DFT results

We ran r²SCAN+rVV10 on an N atom (bonded to 2 C, and to La of the surface) of intact adsorbed pyridine on hydroxylated hexagonal La2O3(0001), with 10.0 OH per nm² (coverage 0.83 per nm²) (remark: one of several forms of this termination; the surface is metastable, as it has a lower form) and found that its bond length N-C is 1.34 Å, its bond length N-La (to the surface) is 2.94 Å and its height above the adsorbate-free surface's top heavy atom is 1.2 Å.
When an N atom (in C4H12NSi; bonded to 2 C and Si) of the adsorbed product of the step O-H* + SiH2(NEt2)2 → O-SiH2(NEt2)* + HNEt2 on hydroxylated wurtzite ZnO(10-10), with 3.0 terminal OH, 3.0 bridging OH and 3.0 H2O per nm² (coverage 0.75 per nm²) is calculated with r²SCAN+rVV10 (remark: the product may have lower forms), the bond length N-C is 1.46 Å, the bond length N-Si is 1.72 Å and the height above the adsorbate-free surface's top heavy atom is 1.8 Å.
We ran r²SCAN+rVV10 on an N atom (in C4H12NSi; bonded to 2 C and Si, and to Al of the surface) of the adsorbed product of the step O-H* + SiH2(NEt2)2 → O-SiH2(NEt2)* + HNEt2 on chlorinated (0001) surface of α-Al2O3 carrying 5.1 terminal (singly bonded) Cl and 5.1 bridging OH per nm² (surface coverage 0.73 nm⁻²) (remark: the product may have lower forms) and found that its bond length N-C is 1.51 Å, its bond length N-Si is 1.85 Å, its bond length N-Al (to the surface) is 1.99 Å and its height above the adsorbate-free surface's top heavy atom is -0.4 Å.